Crystal	Symmetry	Method	net magnetic moment μ [Bohr magnetons per atom]
In2GeSe	I-42d	r2SCAN+rVV10	0.00
CaSiN₂ (calcium silicon nitride)	P2₁2₁2₁	DFT (r2SCAN)	0.00